{"compound": "tetragonal Hf₃Co₅B₂", "space_group": "No. 127", "method": "r2SCAN", "net magnetization [μB/atom]": 0.00}
{"compound": "orthorhombic LiAc₄CuO₈", "space_group": "No. 65", "method": "r2SCAN", "net magnetization [μB/atom]": 0.00}
{"compound": "monoclinic TlGa₂Cl₈", "space_group": "No. 12", "method": "r2SCAN+rVV10", "net magnetization [μB/atom]": 0.00}
{"compound": "monoclinic LaY₄Sc", "space_group": "No. 12", "method": "r2SCAN", "net magnetization [μB/atom]": 0.00}
{"compound": "orthorhombic V₆WRu₅", "space_group": "No. 65", "method": "r2SCAN", "net magnetization [μB/atom]": 0.25}
{"compound": "orthorhombic Mg₁₄TiCu", "space_group": "No. 38", "method": "r2SCAN", "net magnetization [μB/atom]": 0.00}
{"compound": "monoclinic Bi₂ZnCrO₆", "space_group": "No. 8", "method": "r2SCAN+U", "net magnetization [μB/atom]": 0.00}
{"compound": "orthorhombic Sc₁₂Co₅Zn", "space_group": "No. 71", "method": "r2SCAN", "net magnetization [μB/atom]": 0.00}
{"compound": "tetragonal Sr₂CrHfO₆", "space_group": "No. 87", "method": "r2SCAN+U", "net magnetization [μB/atom]": 0.00}
{"compound": "RbLuNiO3", "space_group": "Cmcm", "method": "r2SCAN+U", "net magnetization [μB/atom]": 0.00}
{"compound": "rhombohedral Cu₂MgCr₄S₈", "space_group": "No. 166", "method": "r2SCAN", "net magnetization [μB/atom]": 0.80}
{"compound": "CePa9O20", "space_group": "P-1", "method": "r2SCAN", "net magnetization [μB/atom]": 0.23}
{"compound": "La3CoAl3Sn2", "space_group": "P-62m", "method": "r2SCAN", "net magnetization [μB/atom]": 0.00}
{"compound": "triclinic Mg₂Cr₃O₈", "space_group": "No. 2", "method": "r2SCAN+U", "net magnetization [μB/atom]": 0.46}
{"compound": "AgTcCl5", "space_group": "P-1", "method": "r2SCAN+rVV10", "net magnetization [μB/atom]": 0.00}
{"compound": "orthorhombic Ti₂AuGa", "space_group": "No. 65", "method": "r2SCAN", "net magnetization [μB/atom]": 0.00}